Simulation summary

Vanadium on the silicon sublattice at the Si-core 30° Shockley partial dislocation in cubic silicon carbide (SiC) (space group F-43m, No. 216) (Burgers vector 1/6⟨112⟩, line along ⟨110⟩, glide plane (111), core structure: glide set, with its core atoms paired along the line, one defect per 12.3 Å of line) was studied in r²SCAN, where its d$_{NN}$(V) at the dislocation core, q = 0 equals 1.99 Å, its Löwdin atomic charge of V at the dislocation core (defect charge state 0) equals 1.14 e, its Hirshfeld μ(V), core site, charge state 0 equals 0.94 μB, its distance of the lowest-energy site from the dislocation core centre, charge state 0 equals 2.5 Å and its percentage excess in Voronoi volume, in the pristine core, at its preferred site in charge state 0 equals 5.8 %.